r²SCAN + SOC predicts that holes in monoclinic Sr2CaIn2As4 in C2/m (remark: The undoped crystal's own electrons and holes change the coefficient by 10 μV/K or more up to 10¹⁸ per cm³ at 600 K and up to 10¹⁹ at 900 K, and the second set's often at heavier doping and lower temperature too. Those values, of which some even have their sign reversed, hang on the gap, and on giving electrons and holes the same relaxation time. r2SCAN usually makes a gap too narrow. HSE06 gives these bands a gap of 0.73 eV) has a 300 K Seebeck coefficient when doped to 1e+18 carriers per cubic centimeter of 499 uV/K, a 300 K Seebeck coefficient when doped to 1e+19 carriers per cubic centimeter of 302 uV/K, a 300 K Seebeck coefficient when doped to 1e+20 carriers per cubic centimeter of 121 uV/K and a 300 K Seebeck coefficient when doped to 1e+21 carriers per cubic centimeter of 40 uV/K.